## InGaZnO$_4$ (amorphous, quench rate = 3 K/ps), Ga atom (bonded to 4 O at 1.81 to 1.84 Å), non-defective cell, melt-quench realization 7
LAK on r2SCAN geometries results
remark: such values missed their lab check; a learned potential made the glass
nuclear quadrupole coupling constant C_Q of ⁷¹Ga: -5.6 MHz